Relaxed structures from a DFT study of interstitial H near the interface of nitrided SiO2 on 4H-SiC(11-20)

They can include metastable forms and reference structures, such as a clean host or a free molecule. Learned potentials proposed many of the starting structures, and made any amorphous part.

A periodic cell (C68H5N12O60Si107, charge +1), relaxed in r2SCAN:
252
Lattice="10.6618 0 0 0 10.0772 0 0.2082 1.0451 27.3764" pbc="T T T"
Si 2.636 0.178 0.593
C 2.727 2.138 0.559
Si 0.953 2.889 0.631
Si 8.019 0.407 0.723
Si 9.955 5.393 0.678
Si 6.2 7.823 0.706
C 6.306 9.696 0.698
Si 6.272 2.861 0.776
Si 4.591 5.293 0.771
Si 0.936 7.85 0.769
N 7.857 2.157 0.907
N 6.215 4.613 0.895
N 0.879 4.651 0.852
N 4.626 7.045 0.906
N 10.011 7.144 0.899
N 1.007 9.613 0.851
C 0.045 2.136 2.132
C 8.938 4.675 2.123
C 3.621 9.667 2.126
Si 0.077 0.247 2.166
Si 5.378 0.272 2.193
C 5.351 2.154 2.243
Si 3.586 2.752 2.196
Si 8.916 2.785 2.17
C 3.586 4.649 2.217
Si 1.823 5.281 2.198
Si 7.168 5.293 2.192
C 1.876 7.162 2.22
C 7.207 7.18 2.151
Si 3.648 7.761 2.202
Si 8.981 7.807 2.176
C 8.965 9.708 2.157
Si 2.723 0.227 3.704
Si 8.072 0.257 3.728
C 2.698 2.126 3.726
C 8.068 2.159 3.749
Si 0.923 2.76 3.717
C 0.938 4.653 3.748
Si 9.825 5.291 3.72
C 9.833 7.192 3.749
Si 0.96 7.802 3.749
Si 6.301 7.807 3.726
C 0.942 9.695 3.74
C 6.289 9.699 3.726
Si 6.275 2.775 3.756
C 6.288 4.669 3.757
Si 4.498 5.283 3.755
C 4.52 7.183 3.764
Si 0.064 0.248 5.276
Si 5.398 0.248 5.265
C 0.055 2.142 5.277
C 5.386 2.143 5.288
Si 3.604 2.759 5.268
Si 8.943 2.77 5.283
C 3.607 4.649 5.289
C 8.943 4.66 5.274
Si 1.83 5.282 5.279
Si 7.168 5.292 5.282
C 1.845 7.179 5.288
C 7.178 7.186 5.275
Si 3.623 7.806 5.283
Si 8.952 7.809 5.279
C 3.618 9.694 5.264
C 8.949 9.698 5.277
C 2.721 2.142 6.821
C 8.053 2.146 6.83
Si 0.945 2.766 6.812
Si 6.276 2.769 6.816
C 0.945 4.654 6.826
C 6.278 4.658 6.825
Si 4.501 5.286 6.816
Si 9.834 5.29 6.81
C 4.508 7.182 6.827
C 9.84 7.183 6.821
Si 0.953 7.806 6.814
Si 6.284 7.808 6.804
C 0.951 9.695 6.827
C 6.282 9.696 6.811
Si 2.726 10.325 6.806
Si 8.059 10.329 6.811
Si 7.17 5.291 8.349
C 7.175 7.183 8.345
Si 8.951 7.807 8.348
Si 5.394 10.328 8.34
C 5.386 2.145 8.357
C 10.721 2.144 8.363
Si 3.611 2.766 8.355
Si 8.943 2.767 8.361
C 3.61 4.655 8.361
C 8.944 4.656 8.359
Si 1.834 5.288 8.352
C 1.843 7.182 8.355
Si 3.618 7.808 8.354
C 3.615 9.697 8.358
C 8.95 9.696 8.358
Si 0.063 10.327 8.363
C 2.719 2.143 9.916
C 8.052 2.144 9.912
Si 0.939 2.763 9.901
Si 6.276 2.769 9.883
C 0.945 4.653 9.903
C 6.278 4.658 9.896
Si 4.506 5.29 9.878
Si 9.829 5.286 9.892
C 4.514 7.185 9.902
C 9.845 7.18 9.89
Si 0.958 7.808 9.881
Si 6.293 7.81 9.873
C 0.953 9.696 9.922
C 6.285 9.696 9.878
Si 2.729 10.323 9.898
Si 8.064 10.327 9.891
C 10.715 2.142 11.45
C 5.393 2.152 11.427
Si 3.611 2.756 11.441
C 8.934 4.648 11.446
C 3.625 4.665 11.44
Si 1.826 5.295 11.419
Si 7.169 5.295 11.417
C 1.852 7.192 11.418
C 7.184 7.189 11.41
Si 3.633 7.813 11.431
Si 8.971 7.811 11.418
C 8.949 9.702 11.44
Si 5.409 10.326 11.404
Si 8.927 2.754 11.459
C 3.619 9.704 11.454
Si 10.725 10.319 11.469
Si 4.564 5.339 12.925
C 6.309 9.695 12.942
C 8.03 2.134 13.043
Si 0.878 2.714 13.028
Si 6.266 2.766 12.976
C 0.926 4.643 13.002
C 6.287 4.662 13.008
Si 9.828 5.296 12.962
C 4.561 7.189 13.009
C 9.887 7.182 12.964
Si 0.985 7.814 12.96
Si 6.336 7.81 12.963
Si 2.712 10.324 12.999
Si 8.085 10.307 13.004
C 2.675 2.137 13.055
C 0.953 9.691 13.08
H 2.901 4.21 13.372
N 3.405 4.552 14.203
N 10.574 2.012 14.344
N 5.262 2.116 14.275
N 2.002 7.14 14.25
N 7.321 7.148 14.27
N 9.014 9.591 14.349
Si 8.93 7.835 14.442
Si 5.384 10.421 14.376
Si 3.674 2.729 14.521
Si 7.242 5.393 14.462
Si 1.76 5.457 14.468
Si 3.596 7.827 14.478
C 3.667 9.686 14.483
Si 8.985 2.771 14.551
C 8.989 4.678 14.556
Si 10.602 10.332 14.58
H 3.159 10.027 15.396
O 6.376 10.076 15.584
H 8.4 2.277 15.815
O 6.421 4.933 15.775
O 0.869 5.2 15.794
O 9.611 7.13 15.764
O 4.168 7.259 15.883
O 3.154 2.458 16.033
Si 9.911 5.521 15.959
O 0.45 9.888 16.085
O 4.134 4.636 17.046
Si 5.716 5.022 17.211
Si 6.376 9.983 17.173
Si 3.317 3.297 17.447
O 9.457 5.063 17.432
Si 4.603 7.561 17.419
O 5.099 9.086 17.578
O 7.751 9.314 17.614
Si 0.524 9.964 17.729
O 6.343 1.383 17.768
O 5.8 6.529 17.766
O 0.365 1.439 18.117
O 1.869 3.564 18.066
O 6.391 3.969 18.215
O 1.953 9.444 18.28
O 3.371 7.309 18.425
O 4.2 2.524 18.56
O 10.068 9.128 18.564
Si 5.817 2.547 18.729
Si 0.909 2.655 19.016
Si 9.825 5.018 19.014
Si 8.519 9.266 19.032
O 0.394 6.036 19.311
Si 2.733 8.486 19.34
O 10.28 3.527 19.43
O 7.875 8.011 19.812
O 8.58 5.479 19.942
O 8.27 10.584 19.948
O 3.968 9.244 20.048
O 6.325 2.327 20.223
O 1.782 2.163 20.273
O 1.77 7.891 20.492
Si 0.64 6.773 20.743
Si 8.413 6.86 20.802
Si 7.21 1.193 20.976
O 9.887 7.398 21.239
O 6.142 10.134 21.442
Si 4.559 9.753 21.464
Si 2.342 1.822 21.74
O 3.734 1.021 21.774
O 1.023 5.688 21.884
O 8.049 1.949 22.135
O 7.449 6.631 22.062
O 1.177 0.957 22.467
O 4.297 8.581 22.543
O 2.661 3.147 22.619
O 9.682 4.094 22.637
O 7.001 4.213 22.945
Si 8.323 3.269 23.047
Si 0.177 5.136 23.16
Si 6.828 5.786 23.315
O 5.293 6.299 23.572
Si 4.938 7.88 23.849
O 10.168 6.345 23.966
O 6.393 8.53 24.054
Si 1.025 10.835 24.067
Si 2.325 3.382 24.187
O 1.213 4.535 24.233
O 10.137 10.716 24.433
O 1.914 9.58 24.521
O 8.587 2.787 24.577
O 7.682 5.973 24.688
O 1.654 2.051 24.813
O 8.889 8.252 25.038
O 7.564 10.521 25.016
O 3.609 3.742 25.082
Si 9.095 6.652 25.115
O 4.013 8.223 25.144
Si 8.9 1.33 25.195
Si 7.436 8.932 25.193
Si 2.853 9.174 25.77
Si 4.049 3.997 26.612
O 9.543 6.124 26.579
O 6.914 8.398 26.622
O 3.395 10.495 26.613
O 9.179 1.316 26.781
O 5.602 3.479 26.826
H 0.414 3.622 26.776
O 4.116 5.626 26.84
O 1.891 8.371 26.797
H 5.976 11.088 27.183

A periodic cell (C68H5N12O60Si107, charge +1), relaxed in r2SCAN:
252
Lattice="10.6618 0 0 0 10.0772 0 0.2082 1.0451 27.3764" pbc="T T T"
Si 2.631 0.175 0.592
C 2.721 2.135 0.558
Si 0.946 2.885 0.629
Si 8.013 0.404 0.721
Si 9.947 5.39 0.675
Si 6.192 7.821 0.705
C 6.299 9.694 0.698
Si 6.265 2.858 0.776
Si 4.584 5.291 0.771
Si 0.93 7.847 0.766
N 1.001 9.609 0.849
N 7.85 2.155 0.907
N 0.872 4.647 0.851
N 6.208 4.61 0.895
N 4.62 7.042 0.907
N 10.005 7.14 0.898
C 0.038 2.133 2.13
C 8.931 4.672 2.122
C 3.614 9.664 2.126
Si 0.071 0.244 2.164
Si 5.372 0.269 2.193
C 5.345 2.152 2.242
Si 3.579 2.749 2.195
Si 8.909 2.782 2.169
C 3.579 4.646 2.217
Si 1.816 5.278 2.197
Si 7.161 5.29 2.191
C 1.87 7.159 2.219
C 7.2 7.177 2.15
Si 3.641 7.758 2.203
Si 8.975 7.804 2.175
C 8.958 9.705 2.155
Si 2.716 0.224 3.704
Si 8.066 0.254 3.727
C 2.691 2.123 3.725
C 8.061 2.156 3.748
Si 0.916 2.757 3.715
C 0.931 4.65 3.746
Si 9.818 5.288 3.719
C 9.826 7.189 3.748
Si 0.953 7.799 3.747
Si 6.294 7.804 3.725
C 0.935 9.692 3.738
C 6.283 9.696 3.726
Si 6.268 2.772 3.756
C 6.281 4.666 3.757
Si 4.491 5.28 3.755
C 4.513 7.18 3.765
Si 0.057 0.245 5.274
Si 5.391 0.245 5.264
C 0.047 2.139 5.274
C 5.378 2.14 5.287
Si 3.597 2.756 5.267
Si 8.936 2.767 5.282
C 3.6 4.646 5.289
C 8.935 4.656 5.272
Si 1.823 5.278 5.277
Si 7.161 5.289 5.282
C 1.838 7.175 5.287
C 7.171 7.183 5.274
Si 3.616 7.802 5.283
Si 8.945 7.806 5.277
C 3.611 9.691 5.264
C 8.942 9.694 5.276
C 2.714 2.138 6.82
C 8.046 2.143 6.827
Si 0.938 2.762 6.809
Si 6.268 2.766 6.816
C 0.938 4.65 6.823
C 6.271 4.655 6.826
Si 4.494 5.282 6.818
Si 9.827 5.285 6.808
C 4.501 7.178 6.828
C 9.833 7.179 6.82
Si 0.946 7.802 6.811
Si 6.277 7.805 6.804
C 0.945 9.69 6.825
C 6.274 9.693 6.811
Si 2.72 10.322 6.806
Si 8.052 10.326 6.809
Si 1.829 5.281 8.349
C 7.168 7.18 8.346
Si 8.943 7.803 8.344
Si 5.386 10.326 8.34
C 5.379 2.142 8.355
C 10.712 2.137 8.358
Si 3.604 2.764 8.356
Si 8.934 2.763 8.359
C 3.604 4.653 8.364
C 8.936 4.652 8.357
Si 7.161 5.286 8.351
C 1.838 7.176 8.352
Si 3.612 7.805 8.353
C 3.608 9.694 8.359
C 8.942 9.692 8.357
Si 10.717 10.322 8.359
C 2.712 2.141 9.914
C 8.042 2.141 9.909
Si 0.931 2.754 9.893
Si 6.265 2.768 9.883
C 0.934 4.645 9.895
C 6.271 4.657 9.898
Si 4.498 5.284 9.89
Si 9.819 5.278 9.891
C 4.508 7.182 9.903
C 9.838 7.175 9.887
Si 0.951 7.801 9.869
Si 6.286 7.808 9.873
C 0.947 9.688 9.921
C 6.277 9.694 9.879
Si 2.723 10.324 9.898
Si 8.054 10.325 9.888
C 10.704 2.132 11.439
C 5.384 2.154 11.424
C 8.925 4.645 11.447
C 3.618 4.664 11.442
Si 1.826 5.252 11.414
Si 7.152 5.287 11.428
C 1.843 7.183 11.418
C 7.173 7.185 11.41
Si 3.642 7.824 11.425
Si 8.951 7.807 11.406
C 8.938 9.696 11.438
Si 5.405 10.332 11.407
Si 3.594 2.764 11.453
Si 8.918 2.75 11.456
C 3.613 9.705 11.457
Si 10.71 10.32 11.458
Si 0.905 7.844 12.901
C 2.669 2.139 13.045
C 8.025 2.132 13.041
Si 0.887 2.703 13.007
Si 6.259 2.772 12.975
C 0.925 4.612 12.982
C 6.275 4.662 13.016
Si 4.501 5.272 12.998
Si 9.834 5.279 12.961
C 4.564 7.178 13.031
C 9.861 7.173 12.957
Si 6.337 7.805 12.965
C 6.297 9.697 12.95
Si 2.712 10.338 13.003
Si 8.074 10.306 13.004
C 0.946 9.691 13.084
H 2.58 6.772 13.236
N 2.101 7.031 14.109
N 10.575 2.009 14.333
N 5.241 2.142 14.261
N 3.496 4.606 14.32
N 7.318 7.144 14.279
N 9.008 9.587 14.348
Si 1.869 5.25 14.442
Si 8.922 7.832 14.446
Si 5.374 10.465 14.377
Si 3.656 2.849 14.48
Si 8.988 2.768 14.544
Si 7.239 5.382 14.47
Si 3.703 7.874 14.533
C 3.662 9.709 14.498
C 8.999 4.676 14.554
Si 10.592 10.337 14.582
H 3.161 10.069 15.407
O 6.352 10.084 15.589
O 9.656 7.127 15.741
H 8.407 2.274 15.811
O 6.448 4.933 15.802
O 0.92 5.206 15.756
Si 9.958 5.513 15.936
O 3.151 2.512 16.003
O 4.143 7.328 15.971
O 0.452 9.877 16.078
O 4.159 4.674 17.128
Si 5.743 5.037 17.238
Si 6.415 10.009 17.177
Si 3.345 3.309 17.43
O 9.527 5.065 17.419
Si 4.655 7.592 17.498
O 7.798 9.331 17.587
O 5.158 9.115 17.65
Si 0.543 9.955 17.724
O 6.426 1.416 17.754
O 5.859 6.554 17.771
O 0.414 1.431 18.114
O 1.905 3.569 18.078
O 6.421 3.987 18.245
O 1.969 9.397 18.244
O 4.236 2.49 18.511
O 3.452 7.32 18.527
O 10.091 9.13 18.574
Si 5.846 2.553 18.719
Si 0.951 2.649 19.017
Si 9.87 5.014 19.007
Si 8.537 9.265 19.022
O 0.429 6.038 19.323
O 10.32 3.521 19.429
Si 2.741 8.509 19.371
O 7.885 7.999 19.78
O 8.611 5.473 19.92
O 8.274 10.57 19.951
O 3.926 9.342 20.074
O 6.325 2.314 20.221
O 1.824 2.143 20.271
O 1.766 7.918 20.513
Si 0.649 6.785 20.754
Si 8.42 6.852 20.778
Si 7.218 1.191 20.976
O 9.886 7.399 21.232
Si 4.56 9.787 21.493
O 6.148 10.138 21.457
Si 2.353 1.834 21.757
O 3.758 1.056 21.86
O 1.032 5.706 21.902
O 7.446 6.622 22.032
O 8.064 1.954 22.126
O 1.18 0.963 22.467
O 4.298 8.582 22.536
O 2.631 3.177 22.62
O 9.685 4.108 22.641
O 7.003 4.213 22.936
Si 8.329 3.274 23.042
Si 0.178 5.15 23.17
Si 6.83 5.788 23.297
O 5.295 6.301 23.557
Si 4.936 7.879 23.842
O 10.169 6.364 23.968
O 6.39 8.531 24.05
Si 1.021 10.838 24.066
Si 2.312 3.393 24.194
O 1.201 4.548 24.256
O 10.132 10.717 24.43
O 1.909 9.583 24.521
O 8.587 2.789 24.572
O 7.683 5.981 24.669
O 1.647 2.056 24.814
O 8.882 8.259 25.046
O 7.557 10.526 25.013
O 3.603 3.744 25.082
Si 9.09 6.66 25.113
O 4.008 8.221 25.137
Si 8.895 1.332 25.191
Si 7.427 8.936 25.192
Si 2.849 9.171 25.767
Si 4.043 3.996 26.612
O 9.532 6.124 26.577
O 6.901 8.4 26.619
O 3.391 10.492 26.613
O 9.172 1.315 26.779
O 5.595 3.477 26.826
H 0.405 3.617 26.776
O 4.109 5.624 26.841
O 1.887 8.368 26.794
H 5.969 11.086 27.183

A periodic cell (C68H5N12O60Si107, charge +1), relaxed in r2SCAN:
252
Lattice="10.6618 0 0 0 10.0772 0 0.2082 1.0451 27.3764" pbc="T T T"
Si 2.634 0.17 0.587
C 2.724 2.13 0.55
Si 0.949 2.881 0.623
Si 8.016 0.398 0.722
Si 9.951 5.387 0.671
Si 6.196 7.816 0.7
C 6.302 9.688 0.696
Si 6.269 2.853 0.767
N 0.876 4.643 0.847
Si 4.588 5.286 0.762
Si 0.935 7.841 0.765
N 1.005 9.604 0.848
N 7.853 2.149 0.903
N 6.212 4.605 0.888
N 4.623 7.037 0.902
N 10.01 7.136 0.897
C 0.042 2.127 2.126
C 8.934 4.668 2.117
C 7.204 7.172 2.146
C 3.617 9.659 2.123
Si 0.074 0.239 2.161
Si 5.374 0.264 2.188
C 5.348 2.147 2.234
Si 3.583 2.744 2.184
Si 8.913 2.777 2.163
C 3.583 4.641 2.209
Si 1.82 5.273 2.192
Si 7.165 5.285 2.184
C 1.873 7.154 2.218
Si 3.644 7.753 2.197
Si 8.978 7.799 2.172
C 8.961 9.7 2.156
Si 2.718 0.217 3.698
Si 8.069 0.247 3.725
C 2.694 2.117 3.713
C 8.065 2.15 3.743
Si 0.918 2.752 3.709
Si 6.273 2.767 3.745
C 0.934 4.644 3.742
C 6.285 4.661 3.75
Si 4.495 5.275 3.745
Si 9.821 5.283 3.714
C 9.829 7.183 3.746
Si 0.956 7.793 3.746
Si 6.297 7.798 3.72
C 0.938 9.686 3.737
C 6.286 9.691 3.722
C 4.516 7.175 3.76
Si 3.602 2.752 5.247
Si 0.059 0.238 5.273
Si 5.394 0.238 5.259
C 0.051 2.132 5.272
C 5.382 2.134 5.276
Si 8.94 2.762 5.275
C 3.603 4.641 5.279
C 8.939 4.651 5.268
Si 1.825 5.273 5.272
Si 7.165 5.284 5.274
C 1.839 7.17 5.287
C 7.174 7.178 5.271
Si 3.618 7.797 5.278
Si 8.948 7.799 5.276
C 3.613 9.685 5.26
C 8.944 9.688 5.275
C 2.713 2.13 6.795
C 8.052 2.136 6.823
Si 0.937 2.757 6.806
Si 6.277 2.762 6.798
C 0.941 4.644 6.82
C 6.274 4.651 6.817
Si 4.498 5.282 6.802
Si 9.829 5.28 6.805
C 4.502 7.175 6.824
C 9.833 7.173 6.819
Si 0.947 7.795 6.814
Si 6.28 7.8 6.801
C 0.945 9.685 6.827
C 6.277 9.687 6.807
Si 2.719 10.311 6.8
Si 8.056 10.318 6.809
C 5.386 2.136 8.338
Si 3.613 2.764 8.295
C 3.606 4.651 8.349
Si 1.823 5.278 8.35
Si 7.169 5.285 8.341
C 7.168 7.176 8.343
Si 8.946 7.795 8.349
Si 5.388 10.314 8.336
C 10.721 2.13 8.364
Si 8.946 2.756 8.352
C 8.94 4.644 8.353
C 1.834 7.172 8.357
Si 3.608 7.801 8.351
C 3.607 9.689 8.357
C 8.943 9.683 8.358
Si 10.719 10.312 8.367
Si 6.312 2.767 9.841
C 2.707 2.127 9.87
C 8.062 2.127 9.902
Si 0.916 2.756 9.912
C 0.932 4.637 9.897
C 6.275 4.653 9.885
Si 4.513 5.315 9.857
Si 9.813 5.271 9.896
C 4.502 7.195 9.904
C 9.832 7.167 9.892
Si 0.949 7.787 9.893
Si 6.288 7.8 9.878
C 0.943 9.684 9.93
C 6.273 9.686 9.878
Si 2.72 10.298 9.904
Si 8.058 10.308 9.895
Si 3.79 2.87 11.109
C 5.416 2.137 11.388
C 8.914 4.63 11.447
C 3.621 4.667 11.415
Si 1.804 5.254 11.43
Si 7.144 5.281 11.435
C 1.837 7.161 11.426
C 7.166 7.176 11.415
Si 8.956 7.789 11.428
C 8.93 9.683 11.447
Si 5.391 10.301 11.408
C 10.708 2.117 11.471
Si 8.91 2.738 11.469
Si 3.614 7.793 11.459
C 3.592 9.711 11.475
Si 10.71 10.293 11.489
H 2.908 2.78 12.59
C 7.984 2.113 13.037
Si 6.229 2.77 12.982
C 0.913 4.603 12.99
C 6.251 4.65 13.014
Si 4.477 5.269 13.017
Si 9.819 5.27 12.969
C 4.535 7.151 13.017
C 9.868 7.153 12.965
Si 0.974 7.766 12.99
Si 6.302 7.782 12.975
C 6.272 9.681 12.954
Si 8.05 10.283 13.015
Si 0.775 2.704 13.105
C 0.921 9.653 13.101
Si 2.675 10.288 13.054
C 2.507 2.069 13.348
N 5.176 2.124 14.221
N 2 7.08 14.248
N 3.473 4.592 14.322
N 7.297 7.125 14.277
N 10.468 1.977 14.38
Si 1.857 5.351 14.43
Si 8.911 7.796 14.446
N 8.974 9.554 14.356
Si 5.331 10.437 14.381
Si 7.215 5.371 14.478
Si 3.58 7.787 14.499
C 3.643 9.648 14.508
Si 8.899 2.753 14.57
Si 3.646 2.864 14.627
C 8.966 4.654 14.554
Si 10.552 10.3 14.597
H 3.138 9.996 15.421
O 6.344 10.164 15.595
O 0.89 5.125 15.738
H 8.266 2.285 15.819
O 6.414 4.915 15.804
O 9.622 7.09 15.751
Si 9.95 5.479 15.935
O 4.182 7.273 15.91
O 0.425 9.868 16.091
O 3.245 2.511 16.161
O 4.155 4.719 17.196
Si 6.362 10.043 17.185
Si 5.748 5.063 17.259
O 9.505 5.034 17.418
Si 4.635 7.587 17.433
Si 3.351 3.367 17.56
O 5.104 9.121 17.589
O 7.748 9.385 17.615
Si 0.524 9.965 17.731
O 6.312 1.431 17.808
O 5.867 6.587 17.764
O 0.39 1.448 18.099
O 1.879 3.602 18.137
O 6.439 4.012 18.26
O 1.951 9.427 18.268
O 3.421 7.324 18.46
O 10.065 9.141 18.572
O 4.224 2.611 18.696
Si 5.845 2.604 18.791
Si 0.91 2.651 19.031
Si 9.842 5.007 19.005
Si 8.516 9.287 19.031
O 0.409 6.024 19.315
Si 2.742 8.497 19.345
O 10.275 3.514 19.45
O 7.872 8.02 19.794
O 8.588 5.487 19.914
O 8.288 10.588 19.975
O 3.948 9.297 20.057
O 1.772 2.119 20.28
O 6.388 2.371 20.27
O 1.775 7.894 20.492
Si 0.647 6.775 20.739
Si 8.416 6.863 20.776
Si 7.235 1.202 21.003
O 9.889 7.398 21.225
O 6.143 10.154 21.446
Si 4.561 9.775 21.472
Si 2.336 1.815 21.75
O 3.74 1.036 21.823
O 1.029 5.7 21.892
O 7.453 6.625 22.039
O 8.077 1.932 22.179
O 1.174 0.945 22.477
O 4.306 8.583 22.533
O 2.629 3.155 22.614
O 9.691 4.101 22.655
O 7.012 4.21 22.948
Si 8.336 3.272 23.066
Si 0.185 5.148 23.166
Si 6.837 5.788 23.298
O 5.302 6.301 23.56
Si 4.944 7.88 23.838
O 10.179 6.363 23.968
O 6.397 8.536 24.048
Si 1.02 10.832 24.074
Si 2.315 3.384 24.186
O 1.215 4.548 24.249
O 10.132 10.714 24.441
O 1.907 9.576 24.53
O 8.596 2.798 24.602
O 7.689 5.983 24.672
O 1.647 2.053 24.817
O 8.89 8.261 25.046
O 7.56 10.528 25.025
O 3.61 3.732 25.073
Si 9.098 6.66 25.109
O 4.016 8.219 25.135
Si 8.899 1.332 25.201
Si 7.434 8.936 25.191
Si 2.856 9.165 25.767
Si 4.048 3.989 26.601
O 9.538 6.122 26.574
O 6.906 8.393 26.616
O 3.398 10.486 26.612
O 9.182 1.305 26.789
O 5.6 3.471 26.819
H 0.407 3.614 26.771
O 4.114 5.617 26.833
O 1.898 8.36 26.799
H 5.975 11.081 27.18
